Simulation summary

Q: What does HSE12 give for YScTe [No. 129] (remark: doubtful: the average over energy may be far from the value at the Fermi level itself, and can even change the other way)?
A: The electronic density of states near the Fermi level (within about 0.2 eV) is 0.631 states/eV per atom.

Task: estimate the PET-MAD-S 1.6 (machine-learned potential) result for Ca<sub>3</sub>Al<sub>2</sub>As<sub>4</sub> [No. 15].
Answer: softest optical mode frequency at q = 0 (negative if unstable) 75.82 1/cm

Task: estimate the DFT-HSE06 result for ScGaCO [R-3m].
Answer: computed E<sub>g</sub> (direct) 2.253 eV

Task: estimate the DFT-r2SCAN result for β-silver aluminum oxide (uniaxial [001] strain of +4.5%).
Answer: computed E<sub>g</sub> (direct) 1.417 eV

Task: estimate the optB86b-vdW+U result for BeZn<sub>5</sub>Se<sub>6</sub> [No. 156].
Answer: m<sub>h</sub>* (harmonic average over directions) 0.339 m_e

Q: What does DFT-PBEsol give for In4As2PSb [I-4]?
A: The computed electronic band gap is 0.00 eV.

Task: estimate the r2SCAN+D3(BJ)+SOC result for TiZrS<sub>2</sub>Se<sub>2</sub> [No. 164] (pressurized to 6 GPa).
Answer: computed electronic band gap 0.00 eV

Q: What does DFT-PBEsol give for Zn5S4Se [Cm] (remark: without LO-TO splitting)?
A: The highest-frequency Γ mode without LO–TO splitting is 332 1/cm.

Task: estimate the BEEF-vdW result for NbAg<sub>4</sub> [No. 87] ((001) plane strained biaxially by -3%).
Answer: volume 17.8 Å³ per atom

Q: What does DFT-PBEsol give for CsNaCaH4 [I4mm]?
A: The volume is 19.4 Å³ per atom.

Task: estimate the r2SCAN+SOC result for K2SrZn2S4 [C2/m].
Answer: volume 25.6 Å³ per atom

Task: estimate the DFT-r2SCAN result for Ba<sub>2</sub>Zn<sub>3</sub>Ga [No. 25] (remark: doubtful: it relaxed to a cell whose proportions differ from the given one's by over 8%).
Answer: electronic density of states near the Fermi level (within about 0.2 eV) 0.883 states/eV per atom